DFT results

Compound	System	Theory	DOS near E$_F$ (about ±0.4 eV) [states/eV per atom]
hexagonal niobium diboride	gallium incorporated on the niobium sublattice (Ga$_\text{Nb}$), 12.5% Ga doping	PBEsol+SOC	0.380